Simulation summary

- am-InGaZnO4, O atom (neighbours Ga at 1.82 Å (which has 4 O), Ga at 1.86 Å (4 O), In at 2.06 Å (6 O)), defect-free, quenched sample 3, 1 eV broadening, energy scale calibrated to ZnO's measured peak: r²SCAN with half a core hole (remark: not checked against measurements; a learned potential made the glass) σ_peak (O K-edge absorption, 1st of 3 peaks) 0.72 Mb, oxygen K-edge photoabsorption cross section at peak 2 of 3 1.26 Mb, photoabsorption cross-section σ at the 3rd of 3 O K-edge peaks 0.47 Mb